Computed values

Formula; System; Theory; Remark; ΔBE(Zr 3d5/2) vs. the substrate peak [eV]; Initial-state term of ΔE_B(Zr 3d5/2) relative to the substrate line [eV]; Zr 3d5/2 XPS shift due to final-state effects, measured from the substrate's own peak [eV]
bare m-ZrO2(-111) surface; "surface Zr atom (bonded to 6 O, and to N of the adsorbate; 0.8 Å below the adsorbate-free surface's top heavy atom) beside the adsorbed product of the step SiMe3(NMe2) → SiMe3* + NMe2*, coverage 0.75 per nm²"; r2SCAN ΔSCF on r2SCAN+rVV10 geometries; "its lab check passed, but had no case like this; the product may have lower forms; less sure for a transition metal in a compound"; 0.17; 0.23; -0.06